[DFT (r2SCAN)] Al2 N6 W3 (No. 8): formation energy = -0.74 eV per atom